Formula	Case	Theory	Remark	Bond length C-H [Å]	Shortest bond length C-C [Å]	Longest bond length C-C [Å]	Height above the adsorbate-free surface's top heavy atom [Å]
amorphous Al$_2$O$_3$ surface with F at an areal density of 7.2 atoms/nm²	C atom (bonded to H and 2 C; one of 3 alike) of intact adsorbed MgCp2, adsorbate coverage of 0.90 per nm²	r2SCAN+rVV10	one small patch, and a learned potential made the glass; the surface is metastable, as it has a lower form; partly dissociated, with a bond stretched by over 18%; a bond of the surface opens	1.08	1.38	1.45	0.9